DFT results

HSE06 hybrid DFT predicts that a monoclinic zinc metasilicate pyroxene(110) slab (terminated by O (out of SiO2), with SiO (out of SiO2) and O beneath, from the bulk band edges) has an EA of 4.38 eV. r2SCAN meta-GGA predicts that the (201) surface of Mn2FeB2 (space group P4/mbm) (ending in B over Mn) has a WF of 4.64 eV. HSE06 hybrid DFT predicts that C on Bi's site in Ca4Bi2O (space group I4/mmm) has a (0/−) defect level above the top of the valence band of 0.10 eV and a (0/−) defect level below the bottom of the conduction band of 1.32 eV. r2SCAN with HSE06 band edges gives Mg on Er's site in NaErO2 (space group C2/c) (site 4e at 0 0.31 0.25) (remark: further charges may be stable) a zero-phonon line energy E_ZPL for capture of an electron by the defect with charge 0 of 4.69 eV, a dFC (electron capture, initial charge state 0) of 1.28 eV, a mean phonon energy ħω for electron capture at q = 0 of 46 meV, a lower limit of the Huang-Rhys parameter for electron capture at q = 0 of 28.1, a classical activation energy for non-radiative electron capture by a centre of charge 0 of 2.28 eV and a PL peak position for radiative electron capture by the 0 charge state of 3.41 eV. HSE06 hybrid DFT gives the (110) surface of YAlO3 (space group Cmcm) (ending in AlO over Y2AlO3, from the bulk band edges) an EA of 0.84 eV. r2SCAN+rVV10 gives a SrGeS3(100) slab (space group C2/m) (Sr-terminated, with 2 S beneath, from the bulk band edges) an EA of 4.18 eV. r2SCAN with HSE06 band edges gives the Va_Te defect in bodieite (Bi2(SO4)(TeO3)2) (optimal growth conditions for forming the defect) (remark: further charges may be stable) a defect formation energy of the -4 charge state for EF at the valence band edge of 13.03 eV. HSE06 hybrid DFT predicts that F_O-N_O in rutile tin dioxide (space group P4_2/mnm) (remark: F_O–N_O(+6) can rearrange into a lower defect; F_O–N_O(+6) may not be converged; the host may rearrange around F_O–N_O(+6); shallow levels aren't counted) has a highest stable charge state of 6 e. r2SCAN meta-GGA predicts that a Ba2LaB18(113) slab (space group P4/mmm) (terminated by 9 B, with Ba2La beneath) has a WF of 3.83 eV. r2SCAN meta-GGA gives a neutral W vacancy in WMo (space group Cmmm) (W-rich) a formation energy before relaxation of 3.50 eV and a change in total magnetic moment of 0.0 Bohr magnetons. r2SCAN meta-GGA gives a Ca3Cu2O4Cl2(001) slab (space group I4/mmm) (Cl-terminated, with Ca beneath) an outward displacement of the outermost Cl atoms relative to the slab centre of 0.05 Å. r2SCAN meta-GGA gives Cd on Ga's site next to O on N's site in wurtzite GaN (space group P63mc) a lowest energy found at a separation of 3.23 Å relative to the nearest-neighbor pair (charge state 0) of 0.57 eV, a lowest energy found at a separation of 3.73 Å relative to the nearest-neighbor pair (charge state 0) of 0.62 eV, a lowest energy found at a separation of 3.74 Å relative to the nearest-neighbor pair (charge state 0) of 0.61 eV and a lowest energy found at a separation of 4.54 Å relative to the nearest-neighbor pair (charge state 0) of 0.58 eV. r2SCAN with HSE06 band edges gives the Ga_Te defect in BiGaTeO6 (space group P312) a zero-phonon line energy E_ZPL for capture of an electron by the defect with charge -2 of 2.88 eV, a dFC (electron capture, initial charge state -2) of 1.28 eV, a mean phonon energy ħω for electron capture at q = -2 of 42 meV, a lower limit of the Huang-Rhys parameter for electron capture at q = -2 of 30.6, a classical activation energy for non-radiative electron capture by a centre of charge -2 of 0.50 eV and a PL peak position for radiative electron capture by the -2 charge state of 1.60 eV. r2SCAN with HSE06 band edges gives O vacancy in H-type La2Si2O7 (space group P-1) (site 2i at 0.06 0.98 0.15, in the growth that favours it most) (remark: further charges may be stable) a defect formation energy of the +2 charge state for EF at the valence band edge of -5.01 eV, a defect formation energy of the +1 charge state for EF at the valence band edge of -2.40 eV, a defect formation energy of the 0 charge state for EF at the valence band edge of 0.99 eV, a defect formation energy of the -1 charge state for EF at the valence band edge of 6.90 eV and a defect formation energy of the -2 charge state for EF at the valence band edge of 13.28 eV. r2SCAN meta-GGA predicts that a Sc3SnB(100) slab (space group Pm-3m) (Sc2B-terminated, with ScSn beneath) has a WF of 3.81 eV. HSE06 hybrid DFT predicts that a random solid solution of CuGa(Te0.75Se0.25)2 (space group I-42d) has a bandgap to the lowest conduction state at the zone-edge wave vector (0.5, 0.5, 0) of 1.66 eV.